Calculated properties

We ran GGA-PBEsol on P diffusion along the (11-22)[1-100] symmetric tilt grain boundary in hcp Ru (remark: the same calculation in r2SCAN missed its lab check) and found that its energy of the substitutional P above the most stable state of P there is 0.00 eV, its energy of the pair of substitutional P and a vacancy on Ru sites above the most stable state of P there is 1.87 eV and its energy of the P interstitial or interstitialcy above the most stable state of P there is 0.58 eV.